Calculated properties

MACE-MPA-0 (machine-learned potential) gives monoclinic YAlSi₂O₇ (space group C2, #5) a lowest zone-centre optic mode frequency (negative when imaginary) of 110.5 cm-1. PBEsol+DMFT gives tetragonal Ru₂Cu (space group I4/mmm, #139) a largest screened d-shell local moment in the paramagnetic phase of 0.134 μB, a largest instantaneous d-shell magnetic moment of 1.593 μB and a quasiparticle mass renormalisation of 1.220.